First-principles data

## amorphous InGaZnO4 of low density (5.53 g/cm³), H atom (neighbours Ga at 1.63 Å (which has 3 O), Zn at 1.77 Å (4 O); nearest O at 2.59 and 2.61 Å) at an O vacancy holding one H (charge +1; as H on metal; the missing O was bonded to 1 In, 1 Ga and 1 Zn; nearest metals Ga at 1.7 Å, Zn at 2.0 Å, In at 2.3 Å, Ga at 2.8 Å and Ga at 3.3 Å)
r²SCAN results
remark: such values missed their lab check, which had only other elements; a learned potential made the glass; includes a lasting rearrangement of the glass
²H NMR quadrupolar coupling parameter C_Q: 0.069 MHz
asymmetry parameter of the nuclear quadrupole interaction: 0.33